Calculated properties

crystal, symmetry, system, theory, remark, result
ordered Hf0.5Zr0.5O2, "P2_1, no. 4", "Ce substitutional on Zr (Ce(Zr)), an ordered alloy", DD-RSH-CAM, this charge state isn't settled, "closest cerium–oxygen distance, charge state -2 2.20 Å; Ce displacement from the ideal lattice site, charge state -2 0.21 Å"
HCl adsorbed on TiN(111) with a full monolayer of O at the next N lattice sites and 1/3 ML H bonded to the O, -, "coverage 1.08 per nm², intact", vdW-DF2, not checked against measurements; an idealized termination, adsorption energy E_ads (negative = exothermic) -0.44 eV
adsorbed Pd atom on Pd/Si-terminated Pd2Si(10-10) (Fe2P structure), -, "ideal cut, lowest-energy termination", DFT-r2SCAN, "not checked against measurements; a lower path may exist; the crystal distorts easily, so it may depend on the cell", magnitude of the imaginary mode frequency at the saddle point for the hop across [001] 1.9 THz
"Al at the [1-210](20-21) STGB in hcp Ru (tilt axis [1-210], boundary plane (20-21))", -, "substituting on the most open Ru site, one solute atom per 0.72 nm²", DFT-r2SCAN, this method missed its lab check, energy of the segregated solute minus that of the solute on a substitutional site in bulk Ru -0.61 eV
MoSi2, "I4/mmm, no. 139", "freestanding 1.13-nm-thick (110)-oriented thin film, 5 atomic layers, with 5.6 F atoms/nm² adsorbed in an ordered layer on the top face", PBEsol on rescaled r2SCAN geometries, -, DOS(E_F) normalised by the number of atoms in the conductor 0.332 states/(eV atom)
Sr2Pd, "Pnma, no. 62", "r2SCAN structure, axes b < a < c", PBEsol + Boltzmann transport with a constant mean free path, the same calculation in r2SCAN missed its lab check, "weak-field ordinary Hall coefficient at 295 K with the magnetic field along the a axis -6.62 ×10⁻¹⁰ m³/C; ordinary Hall coefficient R_0 at 295 K in a weak field parallel to b (negative for electron-like carriers) -7.87 ×10⁻¹⁰ m³/C; low-field ordinary R_H (295 K, H ∥ c) -23.6 ×10⁻¹⁰ m³/C; ordinary Hall effect (OHE) coefficient averaged over orientations at 295 K (weak field, negative for electrons) -12.7 ×10⁻¹⁰ m³/C"
electron-induced dipolar dissociation of gaseous GeCl2(NH2) into GeCl2⁺ and NH2⁻, -, -, PBE0-D3(BJ)//ωB97X-D3(BJ), not checked against measurements, thermodynamic threshold (T = 0 K) 11.14 eV
amorphous Si3N4 surface with 4.3 NH2 nm⁻² and 4.3 NH nm⁻², -, "reaction N-H* + HfCp(NMe2)3 → N-Hf(C5H5)(NMe2)2* + HNMe2 (HfCp(NMe2)3 = (cyclopentadienyl)tris(dimethylamido)hafnium) at a full inhibitor layer of benzenethiol (bound by PhSH + NH2* → C6H5S* + NH3; 3.4 per nm²), less one molecule per cell,, 1.16 nm² cell, gas at 10 Pa", transition-state theory on HSE06-D3(BJ)//r2SCAN+rVV10, not checked against measurements; its edge-sharing tetrahedra may be unusually reactive; one patch of a glass that a learned potential made; the slab has a lower form; with estimated vibrations, "base-10 logarithm of the per-site net rate in s⁻¹ at 150 °C, assuming no competing reactions -16.0; base-10 logarithm of the per-site net rate in s⁻¹ at 250 °C, assuming no competing reactions -14.0; base-10 logarithm of the per-site net rate in s⁻¹ at 350 °C, assuming no competing reactions -12.6"
"near-interface Si dangling bond backed by three Si, SiO2 on Si(001)", -, "0.7 Å into the Si from interface 2, total charge +1, reaction: Si-H + H in a bond of the channel → bare Si + H2", r2SCAN + transition-state theory with a kT/h prefactor, one path at one site in one model; the reactants have a lower arrangement; the same calculation in HSE06 missed its lab check, log10 of the zero-point-energy-corrected forward reaction frequency in Hz (s⁻¹) at 125 °C 5.9; log10 of the zero-point-energy-corrected forward reaction frequency in Hz (s⁻¹) at 400 °C 9.0
"amorphous mixed oxide of indium, gallium and zinc in the atomic proportions 3:1:2", -, "O atom (bonded to 2 In, 1 Ga and 1 Zn; 3.59 Å from the defect) at an O vacancy (charge +2; the missing O was bonded to 1 In, 1 Ga and 2 Zn; nearest metals Zn at 2.0 Å, Zn at 2.3 Å, In at 2.6 Å, Ga at 2.6 Å and In at 3.3 Å)", LAK on r2SCAN geometries, such values missed their lab check; a learned potential made the glass, ¹⁷O quadrupolar coupling constant C_Q 1.49 MHz
"splitting of the germanium–oxygen bond of GeF3-OSiH3, a cluster mimicking the oxide formed from SiGe, by a water molecule in aqueous solution", -, "3 further explicit waters, in pure water, associative path", PBE0-D3(BJ)/SMD//B3LYP-D4, this method missed its lab check, Δ‡G at 25 °C (greatest increase from the reactants or any preceding local minimum) 46.3 kJ mol⁻¹; decadic logarithm of the Eyring–Polanyi rate per bond in s⁻¹ at 25 °C in neat water 4.7
CoAl, "Pm-3m, no. 221", "cobalt atoms randomly occupying aluminum lattice sites, 6.1 per 100 lattice sites, or 12% of the Al sites, begun with parallel moments, atoms at rest, averaged over directions, two spin channels in parallel", PBEsol + Kubo-Greenwood, not checked against measurements; spin mixing could raise it, residual resistivity ρ_0 90.4 μΩ cm; residual resistivity per unit defect concentration 15 μΩ cm per % of sites